Simulation summary

Task: estimate the PBEsol result for a S_P center in tetragonal Ni8In2P (P4/mmm, No. 123) (1/4 substitution).
Answer: average DOS within approximately ±0.4 eV of the Fermi level 0.802 states/eV per atom

Task: estimate the HSE06 result for La8RuIrPt2 (P2/m).
Answer: average DOS within approximately ±0.4 eV of the Fermi level 0.752 states/eV per atom

Task: estimate the SG4 result for Si substituting for In in Ti4AuInN2 (P-6m2) (1 in 4).
Answer: average DOS within approximately ±0.4 eV of the Fermi level 0.500 states/eV per atom

Task: estimate the r2SCAN result for a V_Mg (q = 0) center (next to 2 Bi and 10 Mg) in tetragonal Mg8Bi (I4/mmm, No. 139) (cell size N_atoms = 72) (remark: doubtful).
Answer: average DOS within approximately ±0.4 eV of the Fermi level 0.373 states/eV per atom

Q: What does LDA give for a Zn_Mg center in cubic MgNi4Sb (F-43m, No. 216) (1/4 substitution)?
A: The average DOS within approximately ±0.4 eV of the Fermi level is 1.004 states/eV per atom.

Task: estimate the MS1 result for a vanadium atom occupying a niobium lattice site in tetragonal Nb4BSi (P4/mcc, No. 124) (1/16 substitution) (remark: doubtful: the cells may differ in a second way, such as a distortion that only some of them made, so their differences needn't come from the stated change).
Answer: average DOS within approximately ±0.4 eV of the Fermi level 0.500 states/eV per atom

Q: What does r2SCAN+rVV10 give for Mo substituting for V (15-fold site) in V6Cr7 (R-3m) (1 in 24)?
A: The average DOS within approximately ±0.4 eV of the Fermi level is 0.967 states/eV per atom.

Task: estimate the LDA result for hexagonal ScZrSnC (P-6m2, No. 187).
Answer: average DOS within approximately ±0.4 eV of the Fermi level 0.359 states/eV per atom

Task: estimate the optB88-vdW result for La substituting for Sc in Sc2PBi (R-3m) (1 in 14).
Answer: average DOS within approximately ±0.4 eV of the Fermi level 0.397 states/eV per atom

Task: estimate the SOGGA11 result for hexagonal Sc2Ni3Si (P63/mmc, No. 194).
Answer: average DOS within approximately ±0.4 eV of the Fermi level 0.617 states/eV per atom

Q: What does r2SCAN give for a Mn_Ta center in rhombohedral TaS2 (R-3m, No. 166) (1/8 substitution)?
A: The average DOS within approximately ±0.4 eV of the Fermi level is 0.419 states/eV per atom, the DOS spin polarization near E_F is 10.48 % and the maximum site-projected spin moment is 3.907 μ_B.

Task: estimate the HSEsol result for a Pt_Ni center (site 1 of 3) in trigonal Co4Ni3Cu3 (P3m1, No. 156) (16.7% Pt doping).
Answer: average DOS within approximately ±0.4 eV of the Fermi level 0.419 states/eV per atom, DOS spin polarization near E_F -46.54 %, total spin moment m_s of the cell 19.95 μ_B and maximum site-projected spin moment 2.170 μ_B

Q: What does optPBE-vdW give for an Ag_Cu center in cubic ScCu4In (F-43m, No. 216) (1/16 substitution)?
A: The average DOS within approximately ±0.4 eV of the Fermi level is 0.247 states/eV per atom.

Q: What does r2SCAN+rVV10 give for tetragonal Sr8Pt4Cu12PbAs15 (I-4m2, No. 119)?
A: The average DOS within approximately ±0.4 eV of the Fermi level is 0.360 states/eV per atom.

Q: What does LDA give for hexagonal Y4InSnC2 (P-6m2, No. 187)?
A: The average DOS within approximately ±0.4 eV of the Fermi level is 0.581 states/eV per atom.

Task: estimate the r2SCAN result for a Cr_Fe center in hexagonal FeGe (P6/mmm, No. 191) (1/18 substitution).
Answer: average DOS within approximately ±0.4 eV of the Fermi level 0.546 states/eV per atom, DOS spin polarization near E_F -5.74 % and maximum site-projected spin moment 2.498 μ_B